{"compound": "SiC", "space_group": "P6₃mc, no. 186", "system": "Na_i at the C core of the vacancy-type Frank partial, 4H, 1/4[0001] Burgers vector, ⟨11-20⟩ line, (0001) fault, lowest core configuration found, one defect per 12.3 Å of dislocation line", "method": "dielectric-dependent r2SCAN hybrid on r2SCAN geometries", "remark": "the same calculation in r2SCAN missed its lab check in Si; the clean core has a lower form, which was corrected for; the core shifts or is rebuilt, so it depends on the defects' spacing", "binding energy to the dislocation (positive if they attract, Fermi level at mid-gap, charge 0 at the core and +1 in the bulk) [eV]": 3.94}